DFT results

We ran BLYP on the double perovskite ReInSr2O6 (010) surface (8.6 Å film) and found that its electron affinity is 3.20 eV.